compound  space group  case  functional  result
CuPt-ordered GaInAs2  -  -  PET-OMat-S (machine-learned potential)  average volume per atom 27 Å³/atom
rhombohedral InAlBi2 intermetallic  R-3m  -  DFT-PBE  average volume per atom 29 Å³/atom
rhombohedral titanium iridium oxide TiIrO3  R3c  -  DFT-PBE  lattice parameter along the a axis 5.005 Å; c-axis length 15.18 Å; ρ_calc 8.714 g/cm^3; average nearest-neighbor distance 1.997 Å
HP3-silicon disulfide  -  (001) in-plane biaxial strain of -1.5%  DFT (r2SCAN)  calculated minimum direct energy gap 3.629 eV
Ge2PBr  -  two-dimensional crystal, biaxial strain ε_∥ = +2%  DFT (r2SCAN)  ionization potential (IP) 5.7 eV
Ni2In-type GaPtMn  -  FM ordering  DFT (r2SCAN)  average DOS within approximately ±0.4 eV of the Fermi level 0.315 states/eV per atom; spin polarisation in the vicinity of the Fermi level -5.58 %; largest single-site spin moment (m_max) 4.002 Bohr magnetons
AlB2P2As  P3m1  +3% biaxial strain in the (10-10) plane  DFT-PBEsol  c-axis length 9.250 Å; ρ_calc 3.398 g/cm^3; average nearest-neighbor distance 2.094 Å; shortest Al nearest-neighbour distance 2.392 Å; longest Al bond length in the first coordination shell 2.442 Å; lattice strain Δd/d_0 of the (10-10) planes -1.789 %
Sc4AlGaN6  C2/m  +0.8% biaxial strain in the (001) plane  PET-OMat-S (machine-learned potential)  strain energy per atom 1.983 meV per atom; mean in-plane stress σ_∥ (positive = tensile) 3.639 GPa
cubic rubidium hexafluorosilicate  Fm-3m  [111] axis strained uniaxially by +0.5%  DFT-PBEsol  average volume per atom 17 Å³/atom
NaLi2Sc3N3Cl3  Cm  +2.4% biaxial strain in the (010) plane  DFT-PBEsol  lattice parameter along the a axis 5.895 Å; lattice parameter b 9.881 Å; c-axis length 6.579 Å; ρ_calc 2.906 g/cm^3; average nearest-neighbor distance 2.290 Å; shortest Li nearest-neighbour distance 2.204 Å
Cd5ZnS6  C2/m  -  DFT (r2SCAN)  average volume per atom 20 Å³/atom
GaAl2B2N5  R3m  -  PET-OMat-S (machine-learned potential)  lowest optical-branch frequency at the BZ center (negative for an imaginary mode) 116.0 cm⁻¹